SevenNet-0 (machine-learned potential) predicts that WNi2 [Cmcm] has an elastic-constant Debye temperature T_D of 323.1 K. PBEsol gives ScAlTe2 [P-3m1] (4 + 4 superlattice) an elastic-constant Debye temperature T_D of 276.0 K.